We ran r²SCAN on ZrCo2Si3 (space group I4/mmm) and found that its E_f is -0.63 eV atom⁻¹.

When CaMg₂Ir (space group Cmcm) is calculated with SCAN (remark: doubtful: it includes the strain energy of another functional's geometry), the E_f is -0.43 eV atom⁻¹.

We ran vdW-DF-cx on MgSc₂HfO₆ (space group P-6m2) (remark: doubtful: it includes the strain energy of another functional's geometry) and found that its E_f is -3.35 eV atom⁻¹.

We ran LDA on wurtzite germanium carbide (remark: doubtful: it includes the strain energy of another functional's geometry) and found that its E_f is 0.45 eV atom⁻¹.

We ran r²SCAN on Rb₂NaTa₃O₉ (space group P-3m1) and found that its E_f is -2.87 eV atom⁻¹.

When NbRuCoPt (space group Pmmm) is calculated with HSE06 (remark: doubtful: it includes the strain energy of another functional's geometry), the E_f is -0.32 eV atom⁻¹.

We ran MACE-MPA-0 (machine-learned potential) on HfCuGa (space group P-62m) and found that its E_f is -0.38 eV atom⁻¹.

When NiFe (space group Pm-3m) is calculated with r²SCAN, the E_f is 0.04 eV atom⁻¹.

We ran GGA-PBEsol on Rh₃Ni₃Cu₂Al₈ (space group P4/mmm) and found that its E_f is -0.70 eV atom⁻¹.

When Zr₈Pt (space group I4/mmm) is calculated with PET-MAD-S 1.6 (machine-learned potential), the E_f is -0.20 eV atom⁻¹.

When Zr₇Cr₆ (space group R-3m) is calculated with MACE-MPA-0 (machine-learned potential), the E_f is 0.16 eV atom⁻¹.

When Zr₂Si (dizirconium silicide) (space group P-62m) is calculated with RPA@r2SCAN, the E_f is -0.74 eV atom⁻¹. Measurements on Zr2Si (I4/mcm) find a formation enthalpy of -210 kJ/mol (298 K).

When Mg3V2Se8 (space group R-3m) is calculated with GGA-PBEsol, the E_f is -0.56 eV atom⁻¹.

When Zn₃CdSi₄As₆Sb₂ (space group P1) is calculated with r²SCAN, the E_f is -0.17 eV atom⁻¹.

When Cs₂SbF₆ (space group Fm-3m) is calculated with r²SCAN, the E_f is -2.74 eV atom⁻¹.

When KIF (space group I4/mmm) is calculated with r²SCAN, the E_f is -1.98 eV atom⁻¹.

We ran PET-MAD-S 1.6 (machine-learned potential) on K₄Mg₄As₂BiSb (space group I4mm) and found that its E_f is -0.76 eV atom⁻¹.

We ran r²SCAN on Ag2SrSnSe4 (space group I-42m) and found that its E_f is -0.80 eV atom⁻¹.

When Co₃SiGe₂ (space group P-3m1) is calculated with MS1 (remark: doubtful: it includes the strain energy of another functional's geometry), the E_f is -0.21 eV atom⁻¹.

When Mg₄SnTe₄Se (space group Cm) is calculated with GGA-PBEsol, the E_f is -0.70 eV atom⁻¹.

When CrCo2PtN (space group P4/mmm) is calculated with LDA (remark: doubtful), the E_f is -0.26 eV atom⁻¹.

We ran RPA@r2SCAN on ZnGeO₃ (zinc metagermanate) (space group Cmcm) and found that its E_f is -1.68 eV atom⁻¹.

When Hf₂Si (dihafnium silicide) (space group P-62m) is calculated with SevenNet-0 (machine-learned potential), the E_f is -0.67 eV atom⁻¹. As measured, Hf2Si (I4/mcm) has a formation enthalpy of -188.3 kJ/mol.

When Cd₂Sn₂STe₃ (space group P4mm) is calculated with r²SCAN, the E_f is -0.34 eV atom⁻¹.

We ran SCAN on TiPt₂SSe₅ (space group P3m1) (remark: doubtful: it includes the strain energy of another functional's geometry) and found that its E_f is -0.76 eV atom⁻¹.

When CsGdCdSe3 (space group Cmcm) is calculated with GGA-PBEsol, the E_f is -1.38 eV atom⁻¹.

When MnFeAu₄Ga₂ (space group P4/mmm) is calculated with HSE06 (remark: doubtful: it includes the strain energy of another functional's geometry), the E_f is -0.16 eV atom⁻¹.

When Rb₂AuI₃Br₂ (space group P-1) is calculated with HSE06, the E_f is -1.01 eV atom⁻¹.

When Sc₂MnCuSi₄ (space group Amm2) is calculated with PET-OMat-S (machine-learned potential), the E_f is -0.45 eV atom⁻¹.

We ran r²SCAN on Pt₈Ge (space group I4/mmm) and found that its E_f is -0.09 eV atom⁻¹.

We ran PBEsol+D3(BJ) on AgSbS₂ (silver antimony sulfide) (space group P4mm) and found that its E_f is -0.28 eV atom⁻¹. In the lab, AgSbS2 (phase not stated) shows a formation enthalpy of -103 kJ/mol (298 K, EMF).

When VB₄ (space group Immm) is calculated with HSE06, the E_f is -0.33 eV atom⁻¹.